First-principles data

W₅Si₃ (I4/mcm, tetragonal), v_W, Wyckoff multiplicity 4, site symmetry -42m by r²SCAN -> relaxation volume (128-site supercell) -7.7 Å³
diamond cubic Si (Fd3̄m, cubic), Ni_Si, energetically preferred configuration in each charge state by r²SCAN (remark: the spin is unsure) -> relaxation volume (charge 0) -8.1 Å³, slope of the formation energy with tensile biaxial strain in the (001) plane (charge 0, minimum over orientations) -16 meV/%, slope of the formation energy with tensile biaxial strain in the (001) plane (charge 0, maximum over orientations) 205 meV/%, slope of the formation energy with tensile strain under uniaxial stress along [110] (charge 0, minimum over orientations) -47 meV/%, slope of the formation energy with tensile strain under uniaxial stress along [110] (charge 0, maximum over orientations) 96 meV/%
C (Fd-3m), Tc on C's site, in its lowest form at each charge by HSE06 -> relaxation volume (charge +1, Fermi level at the valence band top) 13.1 Å³, relaxation volume (charge +1, Fermi level at the conduction band bottom) 13.9 Å³, slope of the formation energy with tensile biaxial strain in the (001) plane (charge +1, Fermi level at the valence band top) -676 meV/%, slope of the formation energy with tensile strain under uniaxial stress along [110] (charge +1, Fermi level at the valence band top) -334 meV/%
Ru (Fm-3m), Sn on Ru's site at the intrinsic stacking fault on (111) by r²SCAN (VASP) -> relaxation volume (far from the fault) 6.8 Å³
InGaZnO₄ (P2/m, monoclinic), In_Ga, ordered-cation model, ground-state structure for each q by HSE06 (remark: not checked against measurements) -> relaxation volume (charge 0) 8.9 Å³, slope of the formation energy with tensile biaxial strain in the (001) plane (charge 0) -59 meV/%, slope of the formation energy with tensile strain under uniaxial stress along [100] (charge 0) -11 meV/%
Os₂Al₃ (I4/mmm, tetragonal), Nᵢ by r²SCAN -> relaxation volume (245-site supercell) 6.4 Å³, distance from the defect atom to the nearest Al atom 1.87 Å, Bader charge of the N defect atom -1.79 e
B20 CoSi, C_Si by r²SCAN (remark: not checked against measurements) -> relaxation volume -1.9 Å³, local moment on the solute 0.0 μB, change in the total moment from the defect 1.6 μB, slope of the formation energy with tensile biaxial strain in the (001) plane 37 meV/%, slope of the formation energy with tensile strain under uniaxial stress along [100] 13 meV/%
bixbyite In₂O₃, (Oᵢ–Oᵢ) defect complex, energetically preferred configuration in each charge state by HSE06 (remark: not checked against measurements) -> relaxation volume (charge 0) 16.6 Å³, slope of the formation energy with tensile biaxial strain in the (001) plane (charge 0, minimum over orientations) -198 meV/%, slope of the formation energy with tensile biaxial strain in the (001) plane (charge 0, maximum over orientations) -163 meV/%, slope of the formation energy with tensile strain under uniaxial stress along [110] (charge 0, minimum over orientations) -117 meV/%, slope of the formation energy with tensile strain under uniaxial stress along [110] (charge 0, maximum over orientations) -17 meV/%
monoclinic Ga₂O₃, Li_Ga, energetically preferred configuration in each charge state by DD-r²SCAN (remark: not checked against measurements) -> relaxation volume (charge -2, Fermi level at the valence band top) 3.2 Å³, relaxation volume (charge -2, Fermi level at the conduction band bottom) -11.2 Å³, slope of the formation energy with tensile biaxial strain in the (001) plane (charge -2, Fermi level at the valence band top) -66 meV/%, slope of the formation energy with tensile strain under uniaxial stress along [100] (charge -2, Fermi level at the valence band top) -5 meV/%
quartz (SiO₂) (P3₂21, trigonal), (B_Si–As_Si) defect complex, energetically preferred configuration in each charge state by r²SCAN (remark: not checked against measurements) -> relaxation volume (charge +1, Fermi level at the valence band top) -18.0 Å³, relaxation volume (charge +1, Fermi level at the conduction band bottom) -3.1 Å³
θ-Al₂O₃ (C2/m, monoclinic), Asᵢ, most stable configuration on the diffusion path by HSE06 (remark: a rival form or path lies close; not checked against measurements) -> relaxation volume (charge -1, Fermi level at the valence band top) 27.4 Å³, relaxation volume (charge -1, Fermi level at the conduction band bottom) 20.1 Å³
C11b MoSi₂, Pt_Mo by r²SCAN (remark: not checked against measurements) -> relaxation volume 2.4 Å³, slope of the formation energy with tensile biaxial strain in the (001) plane -108 meV/%, slope of the formation energy with tensile strain under uniaxial stress along [100] -41 meV/%
2H-AlN, (v_Al–Ge_Al) defect complex, energetically preferred configuration in each charge state by r²SCAN (remark: not checked against measurements) -> relaxation volume (charge -2, Fermi level at the valence band top) 5.5 Å³, relaxation volume (charge -2, Fermi level at the conduction band bottom) -8.0 Å³, slope of the formation energy with tensile biaxial strain in the (001) plane (charge -2, Fermi level at the valence band top) -371 meV/%, slope of the formation energy with tensile strain under uniaxial stress along [100] (charge -2, Fermi level at the valence band top, minimum over orientations) -134 meV/%, slope of the formation energy with tensile strain under uniaxial stress along [100] (charge -2, Fermi level at the valence band top, maximum over orientations) -131 meV/%
β-Si3N4 (P63/m), Y on Si's site, in its lowest form at each charge by r²SCAN (remark: not checked against measurements) -> relaxation volume (charge -1, Fermi level at the valence band top) 17.6 Å³, relaxation volume (charge -1, Fermi level at the conduction band bottom) 15.3 Å³, slope of the formation energy with tensile biaxial strain in the (001) plane (charge -1, Fermi level at the valence band top) -370 meV/%, slope of the formation energy with tensile strain under uniaxial stress along [100] (charge -1, Fermi level at the valence band top, minimum over orientations) -174 meV/%, slope of the formation energy with tensile strain under uniaxial stress along [100] (charge -1, Fermi level at the valence band top, maximum over orientations) -57 meV/%
Al (Fm-3m), F migration by the interstitial mechanism, at the highest saddle for diffusion in three dimensions, F next to 2 Al by r²SCAN (remark: rough, from a coarse k-mesh) -> relaxation volume 14.8 Å³
Al₃Sc (Pm3̄m, cubic), S_Al by r²SCAN -> relaxation volume (216-site supercell) 2.0 Å³, distance from the defect atom to the nearest Al atom 2.65 Å, displacement of the S defect atom from the center of its site 0.52 Å, Bader charge of the S defect atom -1.68 e
zinc blende GaAs, Hᵢ, energetically preferred configuration in each charge state by HSE06 -> relaxation volume (charge +1, Fermi level at the valence band top) 13.1 Å³, relaxation volume (charge +1, Fermi level at the conduction band bottom) 32.0 Å³, slope of the formation energy with tensile biaxial strain in the (001) plane (charge +1, Fermi level at the valence band top) -68 meV/%, slope of the formation energy with tensile strain under uniaxial stress along [110] (charge +1, Fermi level at the valence band top, minimum over orientations) -47 meV/%, slope of the formation energy with tensile strain under uniaxial stress along [110] (charge +1, Fermi level at the valence band top, maximum over orientations) -20 meV/%
baddeleyite-type HfO₂, S_O, energetically preferred configuration in each charge state by DD-r²SCAN (remark: not checked against measurements) -> relaxation volume (charge -1, Fermi level at the valence band top) 7.3 Å³, relaxation volume (charge -1, Fermi level at the conduction band bottom) 6.0 Å³
NiAl (Pm-3m), interstitial O, another low site, O next to 3 Al and 2 Ni, 1.47 Å from the nearest ideal Ni site by r²SCAN (remark: rough, from a coarse k-mesh) -> relaxation volume 9.9 Å³
zinc blende InP, (Hᵢ–N_P) defect complex, energetically preferred configuration in each charge state by HSE06 -> relaxation volume (charge 0) -6.3 Å³, slope of the formation energy with tensile biaxial strain in the (001) plane (charge 0) 25 meV/%, slope of the formation energy with tensile strain under uniaxial stress along [110] (charge 0, minimum over orientations) -23 meV/%, slope of the formation energy with tensile strain under uniaxial stress along [110] (charge 0, maximum over orientations) 48 meV/%
wurtzite BeO (P6₃mc, hexagonal), B_Be, energetically preferred configuration in each charge state by HSE06 (remark: not checked against measurements) -> relaxation volume (charge +1, Fermi level at the valence band top) -2.3 Å³, relaxation volume (charge +1, Fermi level at the conduction band bottom) 5.7 Å³, slope of the formation energy with tensile biaxial strain in the (001) plane (charge +1, Fermi level at the valence band top) 111 meV/%, slope of the formation energy with tensile strain under uniaxial stress along [100] (charge +1, Fermi level at the valence band top) 42 meV/%
ordered Hf₀.₅Zr₀.₅O₂ (Pc, monoclinic), Mnᵢ, ordered phase of the alloy, lowest-energy point on the hopping path by r²SCAN (remark: a rival form or path lies close; not checked against measurements) -> relaxation volume (charge 0) 10.0 Å³
3C-SiC, Cu_Si, energetically preferred configuration in each charge state by DD-r²SCAN (remark: not checked against measurements) -> relaxation volume (charge 0) 3.3 Å³, slope of the formation energy with tensile biaxial strain in the (001) plane (charge 0) -64 meV/%, slope of the formation energy with tensile strain under uniaxial stress along [110] (charge 0) -34 meV/%
RuAl (Pm3̄m, cubic), Zr_Ru by r²SCAN -> relaxation volume (216-site supercell) 11.1 Å³, distance from the defect atom to the nearest Al atom 2.80 Å, Bader charge of the Zr defect atom 1.31 e